{"formula": "Co on Ti sites of the (011) twin boundary in the C54 polymorph of TiSi2", "case": "0.88 solute atoms per nm², with a the shortest axis and c the longest", "xc": "r2SCAN meta-GGA", "remark": "the solute's site lies off the boundary plane", "shortest Co-Si distance [Å]": 2.41, "Bader charge of the Co solute [e]": -0.21, "expansion normal to the boundary, relative to the clean one [Å]": -0.02}